Ge, nearest-neighbor N_Ge–v_Ge pair, at the measured lattice, charge 0, spin 1/2, about Cs symmetry, nucleus: Ge with 4 Ge at 2.44 to 2.47 Å, 4.17 Å from the atom with the most spin, mean of 2 alike | hybrid DFT (HSE06) (remark: probably depends on the cell's size; sensitive to the k-mesh; rough, as it's sensitive to the k-mesh; the isotropic part lacks core polarization) | ⁷³Ge hyperfine principal value A1 (ordered by increasing magnitude) -4.77 MHz | germanium-73 hyperfine tensor eigenvalue with the middle absolute value -5.06 MHz | principal ⁷³Ge HFCC of greatest magnitude -12.2 MHz
rutile GeO2 in P4_2/mnm, tetragonal, point defect Mn_Ge, charge -1, spin 2, about D2h symmetry, nucleus: Ge with 6 O at 1.85 to 1.93 Å, 2.86 Å from the atom with the most spin, mean of 2 alike | hybrid DFT (HSE06) (remark: the isotropic part lacks core polarization) | ⁷³Ge hyperfine principal value A1 (ordered by increasing magnitude) -3.70 MHz | germanium-73 hyperfine tensor eigenvalue with the middle absolute value -3.74 MHz | principal ⁷³Ge HFCC of greatest magnitude -4.24 MHz